Computed values

r2SCAN predicts that Sr₂Ag₃Zn₄In in P4̄m2 has a resistivity times mean free path along worst axis of 21.6 ×10⁻¹⁶ Ω m².
r2SCAN predicts that Ca₃Ru₂Ge₄ in C2/m has an interband ε2 (3 eV) of 10 and an interband ε2 (5 eV) of 6.9.
r2SCAN+rVV10 predicts that YI₂F in Immm has an electrons per atom (filled shells, Y 4d) of 1.4, a band centre from the valence band top (filled shells, Y 4d) of -3.24 eV, an electrons per atom (filled shells, I 5p) of 5.3, a band centre from the valence band top (filled shells, I 5p) of -1.39 eV, an electrons per atom (filled shells, F 2p) of 5.6 and a band centre from the valence band top (filled shells, F 2p) of -5.01 eV.
r2SCAN+rVV10 gives Y₆Sb₃AsS₂ in C2/m a band centre from the Fermi level (filled shells, As 4s) of -11.47 eV, an electrons per atom (filled shells, As 4p) of 4.0, a band centre from the Fermi level (filled shells, As 4p) of -3.34 eV, an electrons per atom (filled shells, S 3p) of 4.7 and a band centre from the Fermi level (filled shells, S 3p) of -5.17 eV.
r2SCAN predicts that Ti₅MoC₆ in C2/m has an absorption of a small sphere in water (400 to 700 nm) of 8.8 μm²/μm³ and an absorption of a small sphere in water (700 to 1350 nm) of 7.7 μm²/μm³.
r2SCAN gives tin-119 Mössbauer spectra of Sc₂Zr₄Sn₃C₃ in C2/c a mean isomer shift against CaSnO3 or SnO2 of 2.14 mm/s.
r2SCAN predicts that YNiRhSn in F-43m has an interband ε2 (0.5 eV) of 74, an interband ε2 (0.75 eV) of 32, an interband ε2 (1 eV) of 21, an interband ε2 (1.25 eV) of 23, an interband ε2 (1.5 eV) of 19 and an interband ε2 (2 eV) of 16.
r2SCAN+rVV10 predicts that NaUBr4 in C2/m has a mean electron mass of 1.20 electron masses.
r2SCAN gives Na3V5O14 in P31m an electron mass (in the ab plane) of 1.4 m_e and an electron mass (along c) of 44 m_e.
r2SCAN predicts that Ca₂LaAu₂ in P4/mbm (remark: metallic, and in good metals electrons carry most of the heat) has a bulk over shear modulus of 2.67, a longitudinal sound speed of 3.18 km/s, a transverse sound speed of 1.59 km/s, a mean sound speed of 1.78 km/s, a Debye temperature of 175 K and a minimum lattice thermal conductivity of 0.38 W/(m K).
r2SCAN gives Cr3NiP2 in Pmc21 a field gradient Vzz (Ni) of 1.87 ×10²¹ V/m², a field gradient's asymmetry (Ni) of 0.13, a quadrupole coupling size (Ni) of 7.31 MHz and a highest NQR line (Ni) of 3.66 MHz.
r2SCAN gives Fe₂Pt₈Ga in C2/m a resistivity times mean free path along worst axis of 19.9 ×10⁻¹⁶ Ω m² and a spin polarisation of current of 40 %.
HSE06 predicts that LiLaTh₂N₄ in Cmcm has a calculated band gap of 1.57 eV.
r2SCAN gives Re₆RhPt in P6̄m2 a field gradient Vzz (Rh) of -2.73 ×10²¹ V/m² and a field gradient's asymmetry (Rh) of 0.00.
r2SCAN predicts that Sr₂IrNbO₆ in C2/m has a density of 7.32 g/cm³.
r2SCAN gives LaAu₉Ga₃ in C2/m an energy of formation of -0.33 eV per atom.
r2SCAN+U gives MgFeGe2O6 in P21/c an electron density of states mass of 0.38 m_e, an effective density of conduction states at 300 K of 6e+18 per cm³, a distance to the next conduction band of its spin of 1.47 eV, a hole mass of 47 m_e, a hole density of states mass of 17 m_e and an effective density of valence states at 300 K of 1.7e+21 per cm³.
r2SCAN predicts that Ca₃(AsO₄)₂ (calcium arsenate) in C2/m has a mean electron mass of 0.52 electron masses.
r2SCAN predicts that IrPd in Pmmn has an interband ε2 (3 eV) of 13 and an interband ε2 (5 eV) of 4.8.
r2SCAN gives Cr₃P in I4̄ a shear modulus of 93.0 GPa, a Young's modulus of 217 GPa, a Poisson ratio of 0.17, a density of 6.01 g/cm³, a hydrostatic bulk modulus of 109 GPa and a universal anisotropy index of 0.14. In the lab, it shows a density of 6.501 g/cm³ (X-ray).
r2SCAN+rVV10 gives PdN2F2 in C2/m an energy above hull of 128 meV/atom, a cohesive energy of 3.91 eV/atom and a density of 3.62 g/cm³.
r2SCAN+rVV10 gives La₆RhSb₂ in P6̄2m an electrons per atom (filled shells, La 5d) of 2.2, a band centre from the Fermi level (filled shells, La 5d) of -1.62 eV, an electrons per atom (filled shells, La 4f) of 0.1, a band centre from the Fermi level (filled shells, La 4f) of -1.42 eV, an electrons per atom (filled shells, Rh 4d) of 8.3 and a band centre from the Fermi level (filled shells, Rh 4d) of -2.54 eV.
r2SCAN gives CaRh2PdGa4 in R-3m a permittivity at 633 nm (ε1) of -7.8 and a permittivity at 633 nm (ε2) of 15.
r2SCAN+rVV10 shifted to the HSE06 gap gives Na₂InNpCl₆ in R3 a refractive index at 589 nm (across c) of 1.77 and a refractive index at 589 nm (along c) of 1.78.